Calculated properties

HSE06 hybrid DFT gives an AlGePSr$_{2}$(10-1) slab (space group P2$_{1}$/m, no. 11) (outermost layer Ge, subsurface Sr, from the bulk band edges) a conduction band minimum below the vacuum level of 2.56 eV.

HSE06 hybrid DFT predicts that an Ag$_{2}$F$_{6}$Pd(110) slab (space group P4$_{2}$/mnm, no. 136) (outermost layer F, subsurface 2 F, from the bulk band edges) has a conduction band minimum below the vacuum level of 6.29 eV.

r2SCAN+rVV10 gives a NbSe$_{3}$(001) slab (space group P2$_{1}$/m, no. 11) (outermost layer Se, subsurface 2 Se and Nb) a work function of 4.50 eV.

r2SCAN+rVV10 with HSE06 band edges predicts that a Hg antisite on the Cd site in ordered Hg$_{0.5}$Cd$_{0.5}$Te$_{0.5}$Se$_{0.5}$ (space group R3m, no. 160) (in the growth that favours it most) has a formation energy in the 0 charge state with the Fermi level at the valence band maximum of -0.04 eV.

r2SCAN+rVV10 predicts that a CuSb$_{3}$Sn$_{2}$(010) slab (space group Cc, no. 9) (outermost layer Sn, subsurface Sb) has a directionally averaged tensile surface stress of 1.5 N/m.

r2SCAN meta-GGA predicts that a neutral Al vacancy in Co2NiIrAl4 (space group R-3m) (site 6c at 0 0 0.37, Al-rich) (remark: ends as Co on Al's site beside a vacancy of Co) has an unrelaxed defect formation energy of 3.40 eV and a change in total magnetization of 0.5 μB.

HSE06 hybrid DFT gives S on O's site next to interstitial K in alpha-quartz SiO2 (space group P3221) (remark: S_O–K_i(+2) is lower with its parts further apart) a net spin magnetic moment m$_{s}$ at defect charge +2 of 1 μB.

r2SCAN meta-GGA gives interstitial Ta (Ta$_{\mathrm{i}}$) diffusion in GeO$_{2}$ (space group P4$_{2}$/mnm, no. 136) (rutile, triply positive) a migration energy (E$_{m}$) parallel to [0 0 1] of 2.90 eV and a 3D migration energy E$_{m}$ (upper bound) of 2.96 eV.

HSE06 hybrid DFT predicts that an O interstitial adjacent to an O interstitial in c-In$_{2}$O$_{3}$ has a charge-state transition level (+/2+) referenced to the VBM of 0.70 eV, a charge-state transition level (+/2+) under the CBM of 1.91 eV, a charge-state transition level (0/+) referenced to the VBM of 1.10 eV, a charge-state transition level (0/+) under the CBM of 1.50 eV, a charge-state transition level (2-/0) referenced to the VBM of 2.40 eV and a charge-state transition level (2-/0) under the CBM of 0.20 eV.

r2SCAN+U predicts that a HKMnO$_{10}$P$_{3}$(10-1) slab (space group C2/c, no. 15) (outermost layer O (out of PO), subsurface P (out of PO) and 2 O) has an outward relaxation of surface O atoms relative to the slab center of -0.31 Å.

r2SCAN meta-GGA predicts that a random substitutional alloy of Sc$_{5}$Ge$_{0.75}$Si$_{2.25}$ (space group P6$_{3}$/mcm, no. 193) has a formation energy from the elements of -0.84 eV atom⁻¹.

r2SCAN meta-GGA predicts that a RhSi$_{2}$Sr(100) slab (space group P2$_{1}$/m, no. 11) (outermost layer Sr, subsurface Si) has an E$_{surf}$ of 0.96 J/m^2.

r2SCAN with HSE06 band edges gives the F vacancy in AsF$_{6}$K (space group R-3m, no. 166) a number of unpaired electrons (q = +1) of 0.00, a number of unpaired electrons (q = 0) of 1 and a number of unpaired electrons (q = -1) of 0.00.

r2SCAN+rVV10 gives the (112) surface of MgRu2O8 (space group P1) (ending in half a plane of O over O and, on the other side, ending in half a plane of O over Mg) an average isotropic surface stress (positive = tensile) of 0.2 N/m.

r2SCAN meta-GGA gives a neutral La vacancy in LaIn2 (space group Imma) (La-rich) an unrelaxed defect formation energy of 2.77 eV and a change in total magnetization of -1.1 μB.

r2SCAN meta-GGA predicts that a CTlZr$_{2}$(10-11) slab (space group P6$_{3}$/mmc, no. 194) (outermost layer Zr, subsurface C) has a work function of 3.17 eV.

r2SCAN meta-GGA gives an AsHoPd(001) slab (space group Pnma, no. 62) (outermost layer Pd, subsurface As) a work function of 3.92 eV.

r2SCAN with HSE06 band edges gives Y on Al's site in alpha-Al2O3 (space group R-3c) a charge-state transition level (0/+) referenced to the VBM of 1.20 eV and a charge-state transition level (0/+) under the CBM of 6.89 eV.

r2SCAN with HSE06 band edges gives N substituting for S in BiCu$_{3}$S$_{3}$ (space group P2$_{1}$2$_{1}$2$_{1}$, no. 19) (site 4a at 0.1 0.83 0.06) a charge-state transition level (-/0) referenced to the VBM of 0.76 eV and a charge-state transition level (-/0) under the CBM of 0.95 eV.

r2SCAN meta-GGA predicts that Pt$_{2}$Si$_{2}$Th (space group P4/nmm, no. 129) has a NN Pt–Si separation of 2.44 Å and a NN Th–Si separation of 3.24 Å.

r2SCAN with HSE06 band edges predicts that N on O's site in Tm3B5O12 (space group Pmna) (site 4g at 0.25 0.34 0.25) (remark: further charges may be stable) has a number of unpaired electrons (q = 0) of 1 and a number of unpaired electrons (q = -1) of 0.00.

r2SCAN with HSE06 band edges gives N substituting for Se in AgCuHgSe$_{4}$Si (space group I-4, no. 82) a charge-state transition level (-/0) referenced to the VBM of 0.05 eV and a charge-state transition level (-/0) under the CBM of 0.80 eV.

r2SCAN meta-GGA predicts that a Co$_{2}$CuY$_{2}$(101) slab (space group Immm, no. 71) (outermost layer Cu, subsurface Y) has a work function of 3.29 eV.

r2SCAN with HSE06 band edges predicts that N on Si's site in hexagonal diamond Si (space group P63/mmc) has a ZPL of the conduction-band-to-defect transition (initial charge state 0) of 0.51 eV, a lattice relaxation energy for electron capture by the 0 charge state of 0.35 eV, a mean phonon energy ħω for electron capture at q = 0 of 12 meV, a lower limit on the Huang–Rhys factor for electron capture by a center of charge 0 of 29.9 and a classical CC-diagram barrier to nonradiative electron trapping by a defect of charge 0 of 0.02 eV.

r2SCAN with HSE06 band edges gives O substituting for N in BaN$_{6}$ (space group P2$_{1}$/m, no. 11) (site 2e at 0.78 0.25 0.58, in equilibrium with the phases into which the crystal would decompose) (remark: further charges may be stable) a formation energy with the Fermi level at midgap of 2.83 eV.

r2SCAN with HSE06 band edges gives Ge substituting for As in As$_{2}$CaGa$_{2}$ (space group P6$_{3}$/mmc, no. 194) a charge-state transition level (-/0) referenced to the VBM of 0.01 eV and a charge-state transition level (-/0) under the CBM of 0.47 eV.

HSE06 hybrid DFT predicts that Sc vacancy in SrAgScTe3 (space group Pnma) has a charge-state transition level (-/+) referenced to the VBM of 0.15 eV, a charge-state transition level (-/+) under the CBM of 1.00 eV, a charge-state transition level (2-/-) referenced to the VBM of 0.23 eV, a charge-state transition level (2-/-) under the CBM of 0.92 eV, a charge-state transition level (3-/2-) referenced to the VBM of 0.32 eV and a charge-state transition level (3-/2-) under the CBM of 0.82 eV.

r2SCAN with HSE06 band edges predicts that Eu substituting for Y in Mo$_{3}$O$_{12}$Y$_{2}$ (space group P-42$_{1}$m, no. 113) (in the growth that favours it most) has a formation energy with the Fermi level at midgap of 0.06 eV.

r2SCAN+U gives a CaCrLaO$_{6}$W(010) slab (space group Pc, no. 7) (outermost layer 2 O, subsurface Ca) an energy separation of unfilled surface states below the conduction-band bottom of 0.10 eV and a directionally averaged tensile surface stress of 0.7 N/m.

r2SCAN with HSE06 band edges gives a Zn antisite on the Sr site in S$_{3}$Sr$_{2}$Zn (space group Pnma, no. 62) (site 4c at 0.24 0.25 0.96) (remark: further charges may be stable) a number of unpaired electrons (q = +2) of 0.00, a number of unpaired electrons (q = 0) of 0.00, a number of unpaired electrons (q = -1) of 1 and a number of unpaired electrons (q = -2) of 0.00.

DD-RSH-CAM gives the Te vacancy in As$_{2}$SeTe$_{2}$ (space group R-3m, no. 166) (remark: further charges may be stable) a charge-state transition level (0/2+) referenced to the VBM of 0.58 eV and a charge-state transition level (0/2+) under the CBM of 0.07 eV.

r2SCAN meta-GGA gives a BaCu$_{8}$P$_{4}$(350) slab (space group I4/m, no. 87) (outermost layer BaCu$_{2}$ (out of BaCu$_{4}$), subsurface 2 P (out of Cu$_{2}$P$_{2}$), 2 Cu (out of Cu$_{2}$P$_{2}$), BaCu$_{2}$ (out of BaCu$_{4}$) and Cu$_{2}$P$_{2}$ and, on the other side, outermost layer 2 Cu (out of BaCu$_{4}$), subsurface 2 P (out of Cu$_{2}$P$_{2}$), 2 Cu (out of Cu$_{2}$P$_{2}$), 2 Cu (out of BaCu$_{4}$) and Cu$_{2}$P$_{2}$) a mean specific surface energy of 1.22 J/m^2 and an average isotropic surface stress (positive = tensile) of -0.1 N/m.